Computed values

Q: What does AM05 give for ZrGa2 (space group P6/mmm)?
A: The average DOS within approximately ±0.2 eV of the Fermi level is 0.187 states/eV per atom and the average Fermi velocity is 4.684 10⁵ m/s.

Q: What does rev-vdW-DF2 give for Ti₂MoC (space group C2/m) (with the lattice vectors of Ti₂NbC)?
A: The average DOS within approximately ±0.2 eV of the Fermi level is 0.979 states/eV per atom and the average Fermi velocity is 2.812 10⁵ m/s.